SrMg2As2 (#164), (10-11) surface, top layer Mg, then As / r2SCAN+rVV10 / outer atoms move out from slab middle (Mg): -0.32 Å
lacunar spinel GaMo4S8 (#216), neutral vacant molybdenum site, Mo-rich / DFT (r2SCAN) / unrelaxed formation energy: 3.41 eV / change of net moment: 0.0 μB
Ti6SiN4 (Cmcm) / DFT (r2SCAN) / energy of formation: -1.6 eV per atom
Sr2NF (#227), vacant strontium site / r2SCAN with HSE06 band edges / zero phonon line (electron capture at charge -1): 1.16 eV / relaxation energy (electron capture at charge -1): 0.62 eV / mean phonon energy (electron capture at charge -1): 37 meV / lower bound on the Huang Rhys factor (electron capture at charge -1): 16.7 / classical barrier to nonradiative capture (electron capture at charge -1): 0.11 eV / emission peak if radiative (electron capture at charge -1): 0.53 eV
RbScCr2O8 (#164), (10-12) surface, top layer O, then O and CrO2, from the bulk band edges / DFT (r2SCAN) / ionization potential: 7.9 eV
Cu2ZnSiS4 (#31), (010) surface, top layer Cu2S2, then SiS / DFT (r2SCAN) / surface energy: 0.3 J/m²
Hf3TaC4 (#166), (0001) surface, top layer C, then Ta and, on the other side, top layer Hf, then C, Hf, C and Hf / DFT (r2SCAN) / mean surface energy: 4.93 J/m² / mean tensile surface stress averaged over directions: -1.2 N/m
BaNb2O6 (Pbam), (120) surface, ending in half a plane of BaO2 over O / DFT (r2SCAN) / surface energy: 0.8 J/m²
Gd4Ru6O19 (#197), (211) surface, top layer O, then O, Ru (out of RuO), Ru and 3 O / DFT (r2SCAN) / work function: 5.6 eV
Hf2ZrN (Cmmm), (010) surface, ending in Hf over ZrN / DFT (r2SCAN) / outer atoms move out from slab middle (Hf): -0.03 Å
RbNa7Co2O6 (#12), (001) surface, top layer half a plane of Rb, then NaO / r2SCAN+U / outer atoms move out from slab middle (Rb): -0.22 Å
Ga0.375In0.625Se (#160), configurationally random alloy / hybrid DFT (HSE06) / calculated band gap: 1.4 eV
inverse perovskite Sr3SnO, nitrogen substituting for tin / hybrid DFT (HSE06) / transition level above valence band (+1/0): 0.16 eV / transition level below conduction band (+1/0): 0.00 eV
Ru2CrGe (#225), (111) surface, top layer Ge, then Ru, from the bulk band edges / hybrid DFT (HSE06) / ionization potential: 4.5 eV
CrPSe3S (#12), (001) surface, top layer 2 Se, then Se / r2SCAN+rVV10 / outer atoms move out from slab middle (Se): 0.02 Å
α-quartz SiO2, interstitial platinum diffusion, neutral charge state / hybrid DFT (HSE06) / migration barrier (along [0 0 1]): 0.47 eV
trigonal Mg3Sb2, oxygen substituting for antimony / r2SCAN+rVV10 with HSE06 band edges / transition level above valence band (+1/0): 0.62 eV / transition level below conduction band (+1/0): 0.00 eV
titanite-type CaGe2O5 (C2/c), (100) surface, ending in O over O and CaGe2O, from the bulk band edges / hybrid DFT (HSE06) / ionization potential: 8.0 eV
Cs5Nb2S4Cl9 (Immm), Cl vacancy, site 8l at 0 0.25 0.13 / r2SCAN+rVV10 with HSE06 band edges / transition level above valence band (+1/0): 0.99 eV / transition level below conduction band (+1/0): 1.69 eV / transition level above valence band (0/-1): 1.40 eV / transition level below conduction band (0/-1): 1.28 eV
takedaite (Ca3(BO3)2), hydrogen at an interstitial site, in the growth that favours it most / r2SCAN with HSE06 band edges / formation energy with Fermi level in mid gap: 2.01 eV
MgMnSi2O6 (#15), (110) surface, top layer O, then Mn, from the bulk band edges / r2SCAN+U / electron affinity: 2.9 eV
Ba2CuGe2O7 (P-421m), (110) surface, ending in GeO over 2 O, from the bulk band edges / hybrid DFT (HSE06) / ionization potential: 7.2 eV
CaB2C2 (I4/mcm), Gd on Ca's site / r2SCAN with HSE06 band edges (remark: Its formation energy is below zero at every Fermi level, so either the crystal takes up this defect in bulk, or a competing phase that would limit it isn't listed, or that is only the error of Gd's chemical potential; 4f levels left out) / transition level above valence band (+1/0): 0.97 eV / transition level below conduction band (+1/0): 0.03 eV
CuCdAlTe3 (#8), lithium substituting for cadmium, in the growth that favours it most / r2SCAN+rVV10 with HSE06 band edges / formation energy with Fermi level at valence band top (charge 0): 0.42 eV / formation energy with Fermi level at valence band top (charge -1): 0.57 eV